crystal & symmetry & functional & average volume of cobalt atoms by Bader partitioning [Å^3] & average volume of gallium atoms by Bader partitioning [Å^3] & average volume of germanium atoms by Bader partitioning [Å^3] \\
\hline
orthorhombic cobalt gallium germanide (Co$_{5}$Ga$_{3}$Ge$_{2}$) & Cmcm, #63 & r2SCAN meta-GGA & 11.8 & 13.4 & 14.9 \\